First-principles data

DFT-r2SCAN predicts that a (113) slab of TiFeRuSi [P4/nmm] (NSP calculation) has a surface formation energy of 3.02 J/m2.
r²SCAN+rVV10 gives a (0001) slab of BaLaSn2O6 [R32] (remark: perhaps lowered by a distortion) a surface formation energy of 0.51 J/m2.
r²SCAN+rVV10 predicts that a (101) slab of SO2Cl2 [Fdd2] (remark: may be polar) has a surface formation energy of 0.19 J/m2.
r²SCAN+rVV10 gives a (11-22) slab of MoTc [P-3m1] a surface formation energy of 3.43 J/m2.
DFT-r2SCAN predicts that a (10-10) slab of AuSi2P3 [P3m1] has a surface formation energy of 0.40 J/m2.
r²SCAN+rVV10 predicts that a (123) slab of Zn2SiSe4 [I-4] has a surface formation energy of 0.73 J/m2.
DFT-r2SCAN predicts that a (0001) slab of Sc3InS6 [R3] has a surface formation energy of 0.32 J/m2.
r²SCAN+U predicts that a (11-22) slab of LiScMo3O8 [P63mc] (remark: may be polar) has a surface formation energy of 1.65 J/m2.
DFT-r2SCAN predicts that a (010) slab of Nd7Mn9O28 [Pm] (remark: may be polar) has a surface formation energy of 1.15 J/m2.
DFT-r2SCAN gives a (332) slab of Sc4C3 [I-43d] (remark: may be polar) a surface formation energy of 2.10 J/m2.
DFT-r2SCAN gives a (001) slab of TaVN [P4/nmm] a surface formation energy of 1.20 J/m2.
DFT-r2SCAN gives a (103) slab of Pb4La4Ti7O24 [I4/mmm] a surface formation energy of 1.01 J/m2.
DFT-r2SCAN gives a (102) slab of ordered Ba0.5Sr0.5AgO2 [P4/mmm] a surface formation energy of 0.82 J/m2.
r²SCAN+rVV10 predicts that a (11-23) slab of La4BiPdSe3 [R3m] has a surface formation energy of 0.84 J/m2.
DFT-r2SCAN gives a (101) slab of Gd2Mn2Ni5Cu3 [P2/m] a surface formation energy of 1.65 J/m2.
DFT-r2SCAN gives the (101) surface of Ca3YO4 [I4/mmm] a surface formation energy of 0.91 J/m2.
DFT-r2SCAN gives a (310) slab of tetragonal Ta5Si3 a surface formation energy of 2.74 J/m2.
DFT-r2SCAN predicts that a (021) slab of RuPtAl2 [P21] has a surface formation energy of 2.06 J/m2.
DFT-PBEsol predicts that a (11-24) slab of ordered Hf0.5Zr0.5Be2 [P6/mmm] has a surface formation energy of 2.35 J/m2.
r²SCAN+rVV10 gives the (310) surface of Cd7In6Si4As16 [I-43m] (remark: perhaps lowered by a distortion) a surface formation energy of 0.70 J/m2.
DFT-r2SCAN gives a (100) slab of BaCu4Al4 [I4/mmm] a surface formation energy of 0.93 J/m2.
r²SCAN+rVV10 gives the (112) surface of CaPb4Se5 [I4/m] a surface formation energy of 0.47 J/m2.
DFT-r2SCAN predicts that the (331) surface of La2BeSiO6 [Fm-3m] has a surface formation energy of 1.13 J/m2.
DFT-r2SCAN predicts that a (112) slab of VW2Si6 [I4/mmm] has a surface formation energy of 2.56 J/m2.